DFT results

Sc₃GaO₆ (space group R-3); DFT-HSE06; computed energy gap 6.0 eV
MAX-phase AlTi₂N, -1% (0001) biaxial strain; DFT-r2SCAN; computed energy gap 0.0 eV; vs expt.: unstrained AlTi2N (MAX phase, P63/mmc): band gap = 0 eV (a metal, no gap)